Computed values

[r2SCAN + SOC] Sc3GaC (space group Pm-3m), electrons (remark: The undoped crystal's own electrons and holes change the coefficient by 10 μV/K or more up to 10²⁰ per cm³ at 300 K, up to 10²⁰ at 600 K and up to 10²¹ at 900 K, and the second set's often at heavier doping and lower temperature too. Those values hang on the overlap, and on giving electrons and holes the same relaxation time. r2SCAN can close a real gap. HSE06 gives these bands no gap): thermoelectric power (TEP) at 600 K with doping of 1e+18 per cubic centimetre = -22 μV K⁻¹, thermoelectric power (TEP) at 600 K with doping of 1e+19 per cubic centimetre = -24 μV K⁻¹, thermoelectric power (TEP) at 600 K with doping of 1e+20 per cubic centimetre = -45 μV K⁻¹, thermoelectric power (TEP) at 600 K with doping of 1e+21 per cubic centimetre = -78 μV K⁻¹
[r2SCAN] B6BrCs3H12Se4 (space group #186): ε(0) = 5.7